Computed values

According to RPBE, substitutional Si on the Mo sublattice paired with a single Mo vacancy in moly disilicide in I4/mmm (remark: the same calculation in r2SCAN missed its lab check on diffusion in compounds; a lower path may exist; may not be converged with the cell's size) has a Q⊥c (formation plus migration), stoichiometric crystal at 300 °C of 9.40 eV and a defect formation energy plus migration barrier along the c axis, stoichiometric crystal at 300 °C of 11.40 eV.